Computed values

According to HSE, NbHfYO6 (P-1, no. 2) has a calculated E_g^dir of 5.19 eV.

At the GGA-PBEsol level, TlPtLi3 (R3m, no. 160) shows a ΔH_f of -0.37 eV atom⁻¹.

At the r2SCANh level, Zr2TlO5F (Cm, no. 8) shows a ΔH_f of -2.91 eV atom⁻¹.

According to r2SCAN+D4, CuTeSeCl (P21/c, no. 14) has a calculated density of 5.01 g/cm³.